Computed values

When Mg on Lu's site in Lu2WO6 (P212121) (site 4a at 0.01 0.1 0.47, in the growth that favours it most) is calculated with r2SCAN with HSE06 band edges, the E_form at the VBM (q = +1) is 1.23 eV, the E_form at the VBM (q = 0) is 2.10 eV and the E_form at the VBM (q = -1) is 3.21 eV.
When interstitial Sb in InAl2Sb3 (Cc) (in the growth that favours it most) is calculated with r2SCAN+rVV10 with HSE06 band edges (remark: further charges may be stable), the E_form at the VBM (q = +3) is 2.47 eV, the E_form at the VBM (q = +2) is 2.70 eV, the E_form at the VBM (q = +1) is 3.00 eV, the E_form at the VBM (q = 0) is 3.31 eV, the E_form at the VBM (q = -1) is 3.99 eV and the E_form at the VBM (q = -2) is 6.08 eV.